Calculated properties

We ran DFT-PBEsol on MgHfIrGa in F-43m, no. 216 and found that its lowest zone-centre optic mode frequency (negative when imaginary) is 97.43 cm^-1.